DFT results

TaSi5Mo2Ru4 (space group I4/mmm) | PET-OMAD-S (machine-learned potential) | formation energy: -0.54 eV per atom